First-principles data

| Compound | Case | Method | Remark | Minimum E_seg with respect to an equivalent bulk RuAl site (negative if bound) [eV] |
|---|---|---|---|---|
| S substituting for Al at the Σ3 (111)[1-10] symmetric tilt grain boundary in CsCl-type RuAl | boundary loaded with 1.62 solute atoms per nm² | r2SCAN | not checked against measurements | -0.52 |